gaseous AsH2Br, name: bromoarsine by B2GP-PLYP-D3(BJ)//ωB97X-D3(BJ) -> ionisation energy (vertical) 9.90 eV